- CuNi2In (space group I-4m2): PBEsol+DMFT largest local d moment surviving at long times in the paramagnet 0.127 μB, maximum equal-time d-shell moment 0.973 μB, mass enhancement factor 1.493